{"compound": "Cu3Au-type Pt3Ti", "method": "r2SCAN, from the Fermi surface", "average plasma frequency [eV]": 2.52}
{"compound": "ULi3N3", "space_group": "Pm-3m", "method": "r2SCAN", "formation energy from the elements [eV atom⁻¹]": -1.16}
{"compound": "Mg3La2Li", "space_group": "R-3m", "method": "r2SCAN", "computed band gap [eV]": 0.00}
{"compound": "PbSrSe2", "space_group": "R-3m", "method": "r2SCAN+rVV10", "crystal density [g/cm³]": 6.30, "energy relative to the most stable decomposition products [meV/atom]": 25, "cohesive energy [eV atom⁻¹]": 4.12}